Calculated properties

With HSE06 at r2SCAN's lattice, we obtain for a complex of a substitutional nitrogen impurity at the oxygen site and a substitutional tantalum impurity at the tin site (N(O)–Ta(Sn)) in tetragonal rutile tin(IV) oxide (charge 0, Cs symmetry, local vibrational mode: the only one) (remark: its lab check passed, but had no case like this) a harmonic vibrational wavenumber of 910 cm^-1. Calculations on a complex of a substitutional lutetium impurity at the hafnium site and a copper interstitial (Lu(Hf)–Cuᵢ) in m-hafnium(IV) oxide (ground-state configuration in each charge state) with hybrid DFT (HSE06) (remark: not checked against measurements) yield a defect relaxation volume in charge state +1 at E_F = E_VBM of 11.3 Å3 and an Ω_rel for q = +1 with E_F at the conduction-band minimum of 11.4 Å3. Calculations on an Al atom (bonded to 3 Cl, and to 2 N of the surface) of intact adsorbed AlCl3 on β-Si3N4(10-10) with 4.5 NH2 and 4.5 NH per nm² (coverage 0.76 per nm²) with HSE06 ΔSCF on r2SCAN+rVV10 geometries (remark: not checked against measurements) yield a ΔE_B(Al 2p3/2) relative to Al bound to 3 Cl in AlCl₃(g) of -3.88 eV. Calculations on an O atom (bonded to 2 In and 2 Zn; 3.12 Å from the defect) at an O vacancy (charge 0; the missing O was bonded to 2 In and 2 Zn; nearest metals In at 1.7 Å, In at 2.0 Å, Zn at 2.1 Å, Zn at 2.5 Å and In at 3.6 Å) in non-crystalline In-Zn oxide of metal composition In:Zn = 1:1 with DFT (r2SCAN) (remark: not checked against measurements; a learned potential made the glass; with the core hole its sign may differ) yield a ΔE_B(O 1s, initial state) with respect to the pristine-film O average of 0.48 eV and an initial-state O 1s core-level binding energy shift relative to the same atom in the defect-free structure of 0.26 eV. With r2SCAN+rVV10 on rescaled rev-vdW-DF2 geometries, we obtain for hydrogen ingress at the θ-CuAl₂(001) surface with Al termination (H coverage 1.4 atoms/nm², from the most stable surface site to the most stable subsurface site up to 2.15 Å deep) (remark: not checked against measurements) an energy barrier for the entire pathway, neglecting zero-point vibrational energy of 0.93 eV. Calculations on an O atom (bonded to 3 In and 1 Ga; 3.46 Å from the defect) at interstitial H (charge -1; as H on metal; nearest metals In at 1.9 Å, In at 1.9 Å, In at 2.4 Å, In at 3.1 Å and In at 3.2 Å) in non-crystalline In-Ga oxide of metal composition In:Ga = 3:1 with LAK on r2SCAN geometries (remark: such values missed their lab check; a learned potential made the glass; usually not the lowest form at this charge; the sign means little, as η is near 1) yield a ¹⁷O NMR quadrupolar coupling parameter C_Q of 0.88 MHz. Calculations on a Zn atom (bonded to 5 O; 3.01 Å from the defect) at an O vacancy with one H 2.9 Å away (charge -1; as H on metal; the missing O was bonded to 2 Ga and 1 Zn; the metals nearest to the vacant site are In at 2.1 Å, In at 2.1 Å, Zn at 2.2 Å, Zn at 3.3 Å and Ga at 3.4 Å) in amorphous InGaZnO_x (In/Ga/Zn molar ratio 2/1/2) with DFT (r2SCAN) (remark: such values missed their lab check; a learned potential made the glass; it may ionize in a larger cell; metals trap two of the electrons, and in HSE06 such forms are almost never as stable as charge +1; includes a lasting rearrangement of the glass) yield a ⁶⁷Zn NQCC (C_Q) of -24.6 MHz and an electric-field-gradient (EFG) asymmetry η of 0.37. With LAK on r2SCAN geometries, we obtain for an O atom (bonded to 2 In, 1 Ga and 1 Zn; to 1 In, 1 Ga and 1 Zn without the defect; 3.48 Å from the defect) at interstitial H (charge +1; as a hydroxyl; nearest metals Ga at 2.2 Å, Zn at 2.4 Å, Zn at 2.6 Å, Ga at 2.9 Å and In at 2.9 Å) in amorphous InGaZnO_x (In/Ga/Zn molar ratio 2/1/3) (remark: such values missed their lab check; a learned potential made the glass) a ¹⁷O NMR quadrupolar coupling parameter C_Q of -3.78 MHz. With PW6B95-D3(BJ)//ωB97X-D3(BJ), we obtain for the reactant complex of the gas-phase abstraction Ru(CH2CHCH2)2(cod) + OH → Ru(cyclo[CH2CH2CHCHCH2CHCHCH])(CH2CHCH2)2 + H2O (doublet; cod: 1,5-cyclooctadiene) (remark: not checked against measurements) a relative enthalpy at 298 K (vs. separated reactants) of -4.0 kJ mol⁻¹. Calculations on a surface Al atom (bonded to 5 O, and to Cl of the adsorbate; level with the adsorbate-free surface's top heavy atom) beside reacted SiMe3Cl (split into C3H9Si (on O) and Cl (on Al)) on pristine α-Al₂O₃(1-102) (θ = 0.82 nm⁻²) with PBEsol ΔSCF on r2SCAN+rVV10 geometries (remark: its lab check passed, but had no case like this; other products may be lower) yield an Al 2p3/2 binding energy shift relative to the substrate peak of -0.06 eV. Calculations on an O vacancy with added N (charge +5; 1.8 Å into the amorphous Al2O3 from the interface; nearest its centre are N at 0.0 Å, O at 1.2 Å and O at 1.2 Å) in a stack of a-Al₂O₃-coated a-InGaZnO₄ with PBEsol on HSE06 geometries (remark: atoms' shifts narrowly missed their lab check; one small model of the interface; includes a wider rearrangement of the stack; an unsure alignment; atoms move off their sites) yield a defect-induced initial-state O 1s core-level shift for one atom 3.0 Å from the defect center of 0.25 eV, a defect-induced initial-state O 1s core-level shift for one atom 3.1 Å from the defect center of 0.43 eV, a defect-induced initial-state O 1s core-level shift for one atom 3.2 Å from the defect center of 1.19 eV, a change in O 1s binding energy on introducing the defect (initial-state model, single-atom value, 3rd highest among 3 kinds of site 3.3 Å from the defect centre) of 0.62 eV, an initial-state ΔBE(O 1s) due to the defect (single atom, 2nd highest ΔBE of 3 site types 3.3 Å from defect center) of 1.00 eV and an initial-state O 1s core-level shift (CLS) in binding energy due to the defect for a single atom at 3.3 Å from its centre (highest in value of 3 inequivalent sites there) of 1.68 eV. With ωB97M-V/SMD//B3LYP-D4, we obtain for HF-mediated scission of the B–N bond in B(NH₂)₂–NHB(NH₂)₂ in water (boron nitride cluster model) (3 extra explicit H2O, [etchant] = 1 M, associative pathway) (remark: this method missed its lab check; probably overstates the barrier, as another protonated group would leave first) a gas-phase electronic term ΔE‡_gas of the Gibbs energy of activation at 25 °C of 87.6 kJ mol⁻¹, an implicit solvation term in ΔG‡ (25 °C) of -47.9 kJ mol⁻¹, a ZPE contribution to ΔG‡ at 25 °C of -0.5 kJ mol⁻¹, a ΔH_therm contribution to ΔG‡(25 °C) of -1.7 kJ mol⁻¹ and an entropic contribution (−TΔS‡) to the Gibbs free energy of activation at 25 °C of 3.7 kJ mol⁻¹. With DFT (PBEsol), we obtain for the band of the skeletal bend at CH bonded to two C and Co (mixed with the Co-C stretch of CH bonded to two C and Co; the lower in wavenumber of 2 such; one mode per cell) at the reacting site after the step aniline → NHPh* + H* (aniline dissociates at a bond to H) on pristine Co(0001) (in-plane cell area of 0.8 nm²) (remark: not checked against measurements; the product may have lower forms) an infrared band strength per cell for out-of-plane polarisation of 0.0 km/mol. Calculations on the 13 non-hydroxyl O atoms (those within 4 Å of the defect) at interstitial H (charge -1; as a hydroxyl; nearest metals Ga at 2.2 Å, Ga at 2.3 Å, In at 2.7 Å, Ga at 3.3 Å and Ga at 3.6 Å) in non-crystalline In-Ga oxide of metal composition In:Ga = 1:5 with DFT (r2SCAN) (remark: not checked against measurements; a learned potential made the glass; the structure isn't a minimum in HSE06; it may ionize in a larger cell; metals trap two of the electrons, and in HSE06 such forms are almost never as stable as charge +1; without the cell's charged background, about 0.2 eV higher per unit of positive charge) yield a mean O 1s binding energy shift in the initial-state approximation, relative to the same atoms without the defect of -0.01 eV. Calculations on a Ti atom (bonded to 1 H at 2.04 Å, 3 N at 2.07 to 2.10 Å and 2 O at 2.16 to 2.38 Å; bonded to the added H; in the electrode's outer plane that the polarization points away from) at H on O's site (1.2 Å outside the electrode's outer plane that the polarization points away from) in a stack of TiN(111)/Hf₀.₅Zr₀.₅O₂ (orthorhombic)/TiN(111) + 5.6 O/nm² with r2SCAN ΔSCF (remark: atoms' shifts narrowly missed their lab check; one small model of the interface; the oxide has a head-to-head domain wall) yield a ΔE_B(Ti 2p) relative to the same atom in the defect-free system of -0.31 eV. Calculations on an ordered monolayer of the phosphonic acid C10H6F17O3P (R-PO(OH)2 → RPO3* + H2, R = 1H,1H,2H,2H-perfluorodecyl) on clean aluminum (111) surface (2.9 molecules per square nanometre, with 1 in the computational cell) with BEEF-vdW on rev-vdW-DF2 geometries (remark: not checked against measurements; a thicker slab binds a little more weakly) yield a grafting energy per molecule from the vapour onto the ungrafted surface (favourable when negative) of -3.93 eV.